Calculated properties

According to r²SCAN+U, KFeGe2O6 (Fdd2, #43) has a magnetic moment of 0.00 μB/atom.
At the r²SCAN+U level, LiGeBO4 (I-4, #82) shows a magnetic moment of 0.00 μB/atom.